Calculated properties

At the r2SCAN level, Y-doped, O-deficient tetragonal Hf<sub>0.5</sub>Zr<sub>0.5</sub>O<sub>2</sub> (P42/nmc) with Y on 6.25% of cation sites and compensating vacancies on 1.56% of O sites (fully relaxed, single Hf<sub>15</sub>Zr<sub>15</sub>Y<sub>2</sub>O<sub>63</sub> SQS) shows a shortest pseudocubic lattice parameter of 5.092 Å, a middle pseudocubic lattice parameter of 5.100 Å and a longest pseudocubic lattice parameter of 5.192 Å.